First-principles data

Sb2AsS2 (space group #12); LDA (remark: doubtful: the gap is so narrow that the bands may be crossed or inverted); calculated bandgap energy 0.0 eV
BaIrPdIn2 (space group #129), neutral In_Ir defect, 30-atom cell; HSE; density of electronic states g(E) within roughly 0.4 eV on either side of the Fermi level 0.466 states/eV per atom
zinc-blende MgTe; SCAN+rVV10; calculated maximum bandgap in the neighbourhood of the Fermi energy 3.027 eV; calculated HOMO-LUMO energy gap ΔE_HL 3.027 eV; vs measured: band gap = 3.4 eV (zincblende, direct, low temperature)
YAgPd6O8 (space group #200), N_O defect, 1 in 16; SevenNet-0 (machine-learned potential); substitution energy 2.8 eV
VMo4Si3 (space group I4/mcm), (101) surface, 10.7 Å film; vdW-DF3-opt2 (remark: doubtful: it includes the strain energy of another functional's geometry); surface formation energy 2.7 J m⁻²
AlB2-type VB2 (space group P6/mmm), Mo substituting for V, 1 in 8; MS-B86bl; substitution energy 1.4 eV
Zr3CoNi2Al3(10-10) (space group #189), 11.7 Å film; MS-B86bl; density of electronic states g(E) within roughly 0.2 eV on either side of the Fermi level 0.771 states/eV per atom
FeCoPt2(110) (space group #47), 8.7 Å film; GGA-PBEsol; workfunction 5.3 eV
AgGeSeS2 (space group #12); LDA; density of electronic states g(E) within roughly 0.2 eV on either side of the Fermi level 0.542 states/eV per atom
TaAuAg(110) (space group #129), 8.1 Å film; GGA-PBEsol; workfunction 4.6 eV
Rh6Mg4InGa (space group #139); PET-MAD-S 1.6 (machine-learned potential); bulk modulus 130 GPa
YNb2B6 (space group #191); GGA-PBEsol (remark: without LO-TO splitting); highest phonon wavenumber at q = 0 (without LO–TO splitting) 848 cm^-1
Ba3IrO7 (space group #127); r²SCAN; ΔH_f -2.0 eV per atom
FrRbK2Br4 (space group #10); PET-MAD-S 1.6 (machine-learned potential); volume per atom 42 Å³/atom
Ti4TaN4 (space group I4/m), (100) surface, 6.6 Å film; r²SCAN; ⟨d_NN⟩ 1.997 angstrom; film thickness t from the outermost nuclear positions 6.004 angstrom; shortest interatomic distance 1.939 angstrom
Ru3Ni2Al5 (space group #10); r²SCAN; volume per atom 13 Å³/atom
Mg4TiSiO8 (space group C2/m), neutral O interstitial, 28-atom cell; r²SCAN+D3(BJ)-ATM; calculated maximum bandgap in the neighbourhood of the Fermi energy 3.482 eV; calculated HOMO-LUMO energy gap ΔE_HL 3.482 eV
Fe6Co(0001) (space group #166), 17.0 Å film; HSE; calculated bandgap energy 0.0 eV
MgMnGe, (100) thin film, about 8 Å thick, with In for the outermost Mg; r²SCAN; density of electronic states g(E) within roughly 0.2 eV on either side of the Fermi level 0.498 states/eV per atom; spin polarization near E_F -11.31 %; largest local spin magnetic moment μ_spin 3.455 μ_B
infinite-layer CaCuO2; LDA (VWN); density of electronic states g(E) within roughly 0.4 eV on either side of the Fermi level 0.195 states/eV per atom
SrCa2Zn2Ga2(11-20) (space group #166), 6.7 Å film; HSE12; workfunction 3.2 eV
InI2 (space group Pnna), (001) surface, 16.6 Å film; HSE; ⟨d_NN⟩ 2.851 angstrom; film thickness t from the outermost nuclear positions 16.05 angstrom; shortest interatomic distance 2.726 angstrom
AgCd2TlS4 (space group #121); GGA-PBEsol; bulk modulus 60 GPa
NbCuTe2(001) (space group #11), 6.9 Å film; MS-B86bl (remark: doubtful: it includes the strain energy of another functional's geometry); surface formation energy 0.4 J m⁻²